Calculated properties

formula, space group, method, remark, formation energy [eV per atom]
MoPtCu, P-6m2, r²SCAN+SOC, -, -0.12
Ga2BiSbO8, Immm, HSE06, -, -1.45
K2ZnZrS4, P2/m, WC, -, -1.26
Mg₃Y₆AlIn₂, Immm, AM05, doubtful: it includes the strain energy of another functional's geometry, -0.35
CuAgGeS₂Te, Cm, PBEsol+D3(BJ), doubtful: it includes the strain energy of another functional's geometry, -0.20
BaLa₂O₃, P3̄m1, PBEsol, -, -2.84
NaTlS₂, P6̄m2, HSE06, -, -0.49
Bi4Se3, R-3m, rVV10, -, -0.27